DFT results

orthorhombic Pt$_3$WRe$_2$Hf$_6$ (Cmmm) was studied in DFT (LDA) (remark: doubtful: it includes the strain energy of another functional's geometry), where its ΔH$_f$ equals -0.70 eV/atom.

ZrTaCoNi3 (R3m) was studied in BEEF-vdW, where its ΔH$_f$ equals -0.26 eV/atom.

Within MACE-MPA-0 (machine-learned potential), hexagonal Bi$_2$GaZr$_3$Hf$_3$ (P-62m) is found to have a ΔH$_f$ of -0.36 eV/atom.

K5RbAu2Br4 (C2) was studied in MACE-MPA-0 (machine-learned potential), where its ΔH$_f$ equals -1.34 eV/atom.

orthorhombic ordered Mo$_{0.25}$W$_{0.75}$Te$_2$ (Imm2) was studied in r2SCAN+rVV10, where its ΔH$_f$ equals -0.14 eV/atom.

tetragonal ordered AlSb$_{0.5}$P$_{0.5}$ (I-42d) was studied in DFT (LDA) (remark: doubtful: it includes the strain energy of another functional's geometry), where its ΔH$_f$ equals -0.24 eV/atom.

Within r2SCAN+D3(BJ), Nb2IrS6 (C2/m) is found to have a ΔH$_f$ of -1.00 eV/atom.

hexagonal Ga$_4$CoRuSc$_3$ (P-6) was studied in DFT-PBEsol, where its ΔH$_f$ equals -0.63 eV/atom.